PdPtAuIn (F-43m) by r²SCAN → calculated band gap with SOC 0.00 eV
Sr2Y2Sn2S (I4/mmm) by HSE → calculated band gap with SOC 0.00 eV